With r2SCAN with a full core hole, we obtain for an O atom (neighbours Zn at 1.89 Å (which has 3 O), Zn at 1.98 Å (4 O), Zn at 2.00 Å (4 O), Zn at 2.00 Å (4 O)) in amorphous InGaZnO4 (defect-free, quenched sample 1, 1 eV broadening, energy scale calibrated to ZnO's measured peak) (remark: such values missed their lab check; a learned potential made the glass) a leading-edge position of the O K-edge XAS at σ_abs = 0.25 Mb of 531.88 eV, an O K-edge XAS centroid (528–548 eV) of 538.73 eV, an energy of the 1st of 3 peaks in the oxygen K-edge X-ray absorption spectrum of 535.3 eV, a position of the 2nd of 3 oxygen K-edge absorption peaks of 537.8 eV and an energy of the 3rd of 3 peaks in the O K-edge XAS spectrum of 545.3 eV.